formula & space group & theory & Fermi velocity (RMS average) [10⁵ m/s] & ω$_p$,mid/ω$_p$,min \\
\hline
Cu1 Li2 Ti1 & No. 129 & r²SCAN & 3.37 & 1.4 \\